First-principles data

rhombohedral CsRb$_2$Mg$_3$H$_9$ (R3m, No. 160) | PBEsol | mean electronic relative permittivity 3.618 | long-wavelength refractive index (mean over directions) 1.902 | birefringence (extraordinary less ordinary index) 0.027
ilmenite-type LiNbO$_3$ (R-3, No. 148) | r2SCAN+D3(BJ)-ATM | mean electronic relative permittivity 4.183 | long-wavelength refractive index (mean over directions) 2.045 | birefringence (extraordinary less ordinary index) -0.387 [expt.: LiNbO3 (R3c): electronic permittivity = 4.5 (single crystal, at 1060 nm, square of refractive index at 1.06 um), refractive index = 2.2 (at 1060 nm, 298 K), size of the birefringence = 0.09 (single crystal, at 589 nm)]